Simulation summary

crystal  system  functional  remark  quadrupole coupling C_Q of ¹⁷O [MHz]
low-density amorphous InGaZnO$_{4}$ (5.24 g/cm³)  O atom (bonded to 1 In, 1 Ga and 1 Zn; 3.69 Å from the defect) at an O vacancy (charge +2; the missing O was bonded to 2 In, 1 Ga and 1 Zn; nearest metals Zn at 1.9 Å, Ga at 2.0 Å, In at 2.3 Å, In at 3.1 Å and In at 3.6 Å)  LAK on r2SCAN geometries  such values missed their lab check; a learned potential made the glass; includes a lasting rearrangement of the glass  3.77